| formula | space group | functional | remark | mixing enthalpy with respect to P-43m H4NF and P-43m H4NCl [meV per atom] |
|---|---|---|---|---|
| H8N2ClF | No. 216 | MS2 | doubtful: the cell and its end members may not have kept one structure | 41.84 |